Formula; Symmetry; Functional; States at the Fermi level [per eV per atom]
La₈RuZn₂; C2/m; r²SCAN; 1.10
CsNaSb₂; Pnma; r2SCAN+rVV10; 0.17
Ti₂V₃Ni; R3̄m; r²SCAN; 0.88
Ca3Ga2Si2; C2/m; r²SCAN; 0.34
Sc₃RhGaAl₂Sn₂; Amm2; r²SCAN; 0.30
Sc₂TiPd₅; Pbam; r²SCAN; 0.65
Au₆Ga₂Al; P6̄2m; r²SCAN; 0.28
HfPd; Cmcm; r²SCAN; 0.57
Nb₄RuPt₃; Pmmm; r²SCAN; 0.72
V9Fe3Ga4; Pm; r²SCAN; 0.63
LaYCu₂; Amm2; r²SCAN; 0.77
Ba₃PdIn; C2/m; r²SCAN; 0.57
Mg₂AgAuGa; P2₁/m; r²SCAN; 0.28
Hf2C; Pnma; r²SCAN; 0.54
CaLaPd2In4; Amm2; r²SCAN; 0.44
ScHf5Co6; Immm; r²SCAN; 0.36
Ba₃Mg; Cmcm; r²SCAN; 0.84
Pt₂AuAl₄; C2/m; r²SCAN; 0.30
La₂RhPt₃Sn₄; P4̄m2; r²SCAN; 0.56
Y3RhIn2Al3; P-62m; r²SCAN; 0.32
Sr2Ir3Sn5; Ibam; r²SCAN; 0.43
NbSb; Cmcm; r²SCAN; 0.44
SrNi₂B₂; Cmcm; r²SCAN; 0.34
Sc₂InSe; R3m; r²SCAN; 0.56
CaAu₂BiSb; P2₁/m; r2SCAN+rVV10; 0.17
ScZr4TiSi4; P4/m; r²SCAN; 0.56
HfPdPtAu; I-4m2; r²SCAN; 0.28
Y3Pd3Zn8; Immm; r²SCAN; 0.43
Ca2Ag3Ga4Al; P-4m2; r²SCAN; 0.41
RhPtZn; Cm; r²SCAN; 0.52
Ti₂VSbN; Cmcm; r²SCAN; 0.55
CaLaNi₄Sn₂; P6̄m2; r²SCAN; 0.62